Computed values

Within GGA-PBE, the (10-10) surface of MnBi in P63/mmc (3.7 Å film) is found to have a surface energy of 0.57 J m-2.